Computed values

HSE06 run on NbCa₂O₄ [#139], with the lattice vectors of Sr₂NbO₄ finished: computed band gap Eg = 0.00 eV
HSE06 run on BaPbAl4S8 [P422], -1.5% biaxial strain in the (100) plane finished: computed minimum vertical band gap = 4.218 eV, strain-induced change in total energy = 3.437 meV atom⁻¹, mean in-plane stress σ∥ (positive = tensile) = -1.427 GPa
DD-r²SCANH run on C₁₀H₂CuF₁₂O₄ [#2] finished: computed band gap Eg = 6.02 eV
MACE-MPA-0 (machine-learned potential) run on FeMoV₂ [#225] finished: modulus of rigidity (Hill average) = 89.40 GPa, modulus of elasticity (Hill average) = 241.8 GPa, elastic stiffness c11 = 426.4 GPa, elastic stiffness c12 = 196.8 GPa, elastic stiffness c44 = 75.58 GPa, isotropic Poisson ratio (VRH) = 0.352